Simulation summary

bulk NiCl2 [R-3m], etch reaction NiCl2(s) + pyridine(g) → NiCl2(py)(g) (py = pyridine); HSE06-D3(BJ)//r2SCAN+rVV10 (remark: only r2SCAN+rVV10 has a lab check's verdict); overall ΔE per removed atom: 1.12 eV
fluorinated (0001)-oriented alpha-phase Al2O3, fluorine areal density 15.3×10¹⁴ cm⁻², reaction Al* + 3 F* + 3 Hacac(g) → Al vacancy + Al(acac)3(g) + 3 HF(g) at a top Al atom (originally bonded to 3 O and 3 F), 1.37 nm² cell; HSE06-D3(BJ)//r2SCAN+rVV10 (remark: r2SCAN+rVV10 missed its lab check on which materials etch); overall ΔE per removed atom: 3.43 eV